Crystal & Space group & System & Theory & Energy relative to the unstrained cell [meV/atom] & Mean in-plane stress, positive in tension [GPa] \\
\hline
Ir7Ni & C2/m & +2.4% biaxial strain in the (100) plane, other dimensions held & PET-OMat-S (machine-learned potential) & 35.61 & 15.76 \\